Simulation summary

According to r²SCAN, cubic TbAs (space group Fm-3m) (remark: 4f levels left out) has a calculated bandgap of 0.0 eV.